With SevenNet-l3i5 (machine-learned potential), we obtain for SrCaTi2O6 (space group Imm2) a volume of 11.9 Å³/atom. Calculations on a 2D form of ScGeGaTe₄ (on the lattice of ScGeSbTe4) with GGA-PBEsol yield a density of states within about 0.2 eV of the Fermi level of 0.414 states/eV per atom. Calculations on In₃PAsSb (space group Cm, No. 8) (-1.2% biaxial strain in the (100) plane) with GGA-PBEsol yield an energy relative to the unstrained cell of 3.189 meV/atom and a mean in-plane stress, positive in tension of -1.278 GPa. With GGA-PBEsol, we obtain for Li2PNO2 (space group Cmc21) a volume of 9.6 Å³/atom. With PET-MAD-S 1.6 (machine-learned potential), we obtain for Cd2ZnTe3 (space group Cm) (+1% uniaxial strain along [001]) a volume of 33.0 Å³/atom. With GGA-PBE, we obtain for rubidium hydroxide (RbOH) (space group P2₁/m, No. 11) (+0.8% biaxial strain in the (001) plane) a lattice constant a of 4.258 Å, a lattice constant b of 4.277 Å, a lattice constant c of 6.280 Å, a density of 3.068 g/cm³, a mean distance to the nearest neighbour of 1.579 Å and a shortest distance from O to its first shell of neighbours of 0.973 Å. In experiments on unstrained RbOH (P21/m), the density is 3.2 g/cm³ (298 K). With GGA-PBE, we obtain for PtCu3Sn4 (space group P2/m) (+2% biaxial strain in the (010) plane) a volume of 20.1 Å³/atom. Calculations on Cd2SnSiN4 (space group Pc) (+3% shear strain between [010] and [001]) with GGA-PBE yield a hole mass (harmonic mean over directions) of 0.419 m_e, an energy relative to the unstrained cell of 2.783 meV/atom and a shear stress of 2.116 GPa. With PET-OMAD-S (machine-learned potential), we obtain for Ga₃N₂Bi (space group I4̄m2, No. 119) an elastic constant C44 of 4.57 GPa and a Poisson's ratio (Hill average) of 0.392. Calculations on InAuSTe (space group R3m, No. 160) (at 4.5 GPa) with GGA-PBE yield a lattice constant a of 4.239 Å, a lattice constant c of 20.67 Å, a density of 7.303 g/cm³, a mean distance to the nearest neighbour of 2.531 Å, a shortest distance from Te to its first shell of neighbours of 2.813 Å and a longest distance from Te to its first shell of neighbours of 2.813 Å. Calculations on Ni₂PtCoSi₄ (space group Pm, No. 6) with SevenNet-0 (machine-learned potential) (remark: without LO-TO splitting) yield a top optical phonon of 389 cm-1. With GGA-PBEsol, we obtain for CsNbSe3 (space group Pm-3m) a density of states within about 0.2 eV of the Fermi level of 0.456 states/eV per atom. Calculations on TiZrW₂N₄ (space group Pmm2, No. 25) with GGA-PBE yield a density of states within about 0.2 eV of the Fermi level of 0.477 states/eV per atom. Calculations on ordered Zr₀.₇₅Ti₀.₂₅O₂ (space group I4̄2m, No. 121) (-2% biaxial strain in the (110) plane) with vdW-DF-C09 yield a calculated band gap of 3.33 eV. Calculations on In₂GaY₂As (space group Amm2, No. 38) with GGA-PBE yield a density of states within about 0.2 eV of the Fermi level of 0.364 states/eV per atom. With GGA-PBE, we obtain for Y2PdInPb4 (space group P4/mmm) a volume of 26.1 Å³/atom. With GGA-PBEsol, we obtain for SnHfO₄ (space group P2₁2₁2, No. 18) (remark: doubtful: the cells may differ in a second way, such as a distortion that only some of them made, so their differences needn't come from the stated change) an energy of formation of -2.67 eV/atom. With AM05, we obtain for ordered Ta₀.₅Nb₀.₅C (space group R3̄m, No. 166) (at 3 GPa) a volume of 10.9 Å³/atom. Calculations on ordered Hf₀.₇₅Zr₀.₂₅N (space group Cmmm, No. 65) (+0.5% uniaxial strain along [001]) with PET-OMat-S (machine-learned potential) yield a volume of 11.8 Å³/atom. With Stillinger-Weber (force field), we obtain for ordered ZnS₀.₅Te₀.₅ (space group R3m, No. 160) (-1.6% biaxial strain in the (0001) plane) an energy relative to the unstrained cell of 8.554 meV/atom and a mean in-plane stress, positive in tension of -3.667 GPa. With rVV10, we obtain for 2H-molybdenum ditelluride (+2.4% uniaxial strain along [1-100]) (remark: doubtful) a mean electron mass of 0.58 m_e. Calculations on Co₂HfSi₂ (space group I4/mmm, No. 139) with GGA-PBE yield a density of states within about 0.2 eV of the Fermi level of 0.528 states/eV per atom. With PBEsol+D3(BJ), we obtain for a 2D form of ZnH₂O₂ a mean electron mass of 0.48 m_e. With GGA-PBE, we obtain for Al₄Sr (space group I4/mmm, No. 139) (-3% uniaxial strain along [001]) (remark: without LO-TO splitting) a top optical phonon of 381 cm-1.